PBEsol on HSE06 geometries gives a complex of substitutional Ga on the Ge site and substitutional Si on the Ge site in rutile germanium dioxide (P42/mnm) (charge 0, spin 1/2, about Cs symmetry, nucleus: Ge with 6 O at 1.83 to 2.05 Å, 2.05 Å from the atom with the most spin) (remark: the isotropic part lacks core polarization) an isotropic ⁷³Ge hyperfine coupling a of 4.38 MHz and an axial ⁷³Ge hyperfine coupling b (A∥ = a + 2b) of 0.10 MHz.